Calculated properties

Calculations on the 4-cation-layer rutile (P42/mnm) TiO2(110) slab in vacuum (2×1 cell of area 38 Å², 2 O added to each side in a peroxo configuration) with one-shot HSE06 on r²SCAN+rVV10 orbitals and geometries (remark: not checked against measurements; these methods wrongly put other TiO2 phases below rutile) yield a 0 K formation energy E_f relative to bulk rutile (P42/mnm) and O2(g) of 448.3 meV per cation.
With r2SCAN, we obtain for a Sb_Hf center in HfZrO4 (HZO) (No. 7) (ferroelectric orthorhombic phase with alternating (001) planes of Hf and Zr, q = -1) (remark: such values missed their lab check) a defect-induced change in the 1s binding energy of one oxygen atom 3.2 Å from the center of the defect (initial-state model, relative to the perfect crystal) of -0.11 eV, a defect-induced change in the 1s binding energy of one oxygen atom 3.4 Å from the center of the defect (initial-state model, relative to the perfect crystal) of -0.12 eV and a defect-induced change in the 1s binding energy of one oxygen atom 4.7 Å from the center of the defect (initial-state model, relative to the perfect crystal) of -0.23 eV.
Calculations on one impact of a neutral 14.3 eV Xe atom on pristine Pt(111) (incidence angle 45° from the surface normal, impact parameters 1.63 and 1.95 Å to two top-layer Pt atoms, slab at 0 K, depth measured from the topmost host atom, positive inward) with r²SCAN molecular dynamics (remark: one trajectory, not a mean) yield a kinetic energy of the impinging particle at a simulation time of 89.2 fs of 9.54 eV, a kinetic energy of the impinging particle at a simulation time of 96.3 fs of 8.12 eV, a kinetic energy of the impinging particle at a simulation time of 128.4 fs of 5.69 eV, a kinetic energy of the impinging particle at a simulation time of 171.5 fs of 6.59 eV, a kinetic energy of the impinging particle at a simulation time of 213.3 fs of 6.57 eV and a kinetic energy of the impinging particle at a simulation time of 255.2 fs of 6.50 eV.
With PBE0-D3(BJ)/SMD//B3LYP-D4, we obtain for Si-O bond breaking by OH⁻(aq) in SiO2 modeled as a Si(OSiH3)(OH)2-OSiH3 cluster (microsolvated by 3 extra waters, 1 mol/L etchant, associative route) (remark: this method missed its lab check) a ΔG of the reactant complex vs. separated reactants (25 °C) of -17.4 kJ/mol, a relative Gibbs energy of TS1 (Si-O bond forming and H transfer, 25 °C, separated reactants taken as zero) of 44.6 kJ/mol, a free energy of the adduct intermediate relative to the isolated reactants at 25 °C of 8.4 kJ/mol, a ΔG‡(TS2) with respect to the separated reactants for Si–O bond scission at 25 °C of 30.6 kJ/mol and a Gibbs free energy of the product complex relative to the separated reactants at 25 °C of -19.7 kJ/mol.
Calculations on the reaction SiCl2SiCl3* → SiCl3* + SiCl2* on Si-terminated C54-TiSi2(111) with rev-vdW-DF2 yield a stretched Si–Si distance of the dissociating bond in the transition state of 2.62 angstrom, a ν‡ (magnitude of the imaginary frequency, fixed slab) of 26 cm⁻¹, a net adsorbate charge at the transition state from Bader analysis of -0.62 e and an E_ZPE(TS) − E_ZPE(IS) of -0.02 eV.
Calculations on Li on In's site in zinc-blende InAs (F-43m) with DD-RSH-CAM (remark: a further charge may be stable; this method missed its lab check) yield a highest stable charge q of 0.00 e and a lowest stable net charge of -2 e.
Calculations on the 16-formula-unit anatase TiO2 cell containing 1 substitutional Ca_Ti and 2 interstitial H_i (minimum-energy configuration among those examined, symmetry C2, at zero applied stress, ideal anatase axes ordered a ≤ b) with PBEsol on r²SCAN+rVV10 geometries (remark: not checked against measurements) yield a ⟨Z*aa⟩ of Ti of 6.23 e, a mean Ti BEC along b of 6.23 e, an average Born effective charge of Ti along the c axis of 5.56 e, a ⟨Z*aa⟩ of Ca of 2.55 e, a mean Ca BEC along b of 2.55 e and an average Born effective charge of Ca along the c axis of 2.62 e.
With r2SCAN, we obtain for hydrogen interstitial close to the amorphous ZrO2/amorphous SiO2 interface (amorphous ZrO2 layer, 4.6 Å away from interface 1, bonded to 1 oxygen when the charge is +1 and to 3 zirconium when it is -1) (remark: one site in one model; one charge is only metastable; the H stays a proton, with its electrons on the stack's own atoms; the same calculation in HSE06 missed its lab check) an ε(+1/0) − E_VBM, a-ZrO2 of 5.22 eV.
Calculations on a C atom (bonded to 3 H and C) of intact adsorbed acetic acid on fluorinated monoclinic HfO2(-111), with 18.3 F per nm² (coverage 0.76 per nm²) with r²SCAN ΔSCF on r²SCAN+rVV10 geometries (remark: its lab check passed, but had no case like this; the surface is metastable, as it has a lower form; a bond of the surface opens) yield a C 1s BE (vs. E_vac of the adsorbate-free surface, one-point calibration to experiment) of 291.92 eV.
Calculations on the aqueous cleavage of the Si-N bond of Si(NHSiH3)3-NH2 (a cluster model of silicon nitride) by HO2⁻ (keeping its O-O bond) (microsolvated by 3 extra waters, 1 mol/L etchant, associative route) with B3LYP-D4/C-PCM (remark: this method missed its lab check; ωB97M-V's Si-N barriers are far below those from measured etch rates) yield a Gibbs energy change at 25 °C on going from the structure at the foot of the ωB97M-V barrier to the one at its top of 60.6 kJ/mol.
With LC-ωPBE-D3(BJ)/SMD//B3LYP-D4, we obtain for the aqueous cleavage of the Ge-Si bond of Ge(OSiH3)2(SiH3)-SiH3 (a cluster model of SiGe under its native oxide) by F⁻ (3 further explicit waters, etchant at 1 mol/L, an alternative to the lowest path found, associative path) (remark: this method missed its lab check; rough, as a constrained structure stands in for a saddle; ωB97M-V's barriers for Ge and SiGe are far above those from measured etch rates) a Gibbs energy of activation at 25 °C taken as the largest increase from the reactants or any preceding minimum of 154.1 kJ/mol.
Calculations on sodium interstitial at the I2 intrinsic stacking fault on the (0001) plane in CdS (cadmium sulfide) (No. 186) (in the q = +1 charge state) with r2SCAN (remark: not checked against measurements) yield a minimum segregation energy over sites in the planar fault, for the side of the polar fault on which the defect has the lower energy, negative if bound to the fault of 0.340 eV and a minimum segregation energy over sites near the planar fault, for the side of the polar fault on which the defect has the lower energy, negative if bound to the fault of 0.005 eV.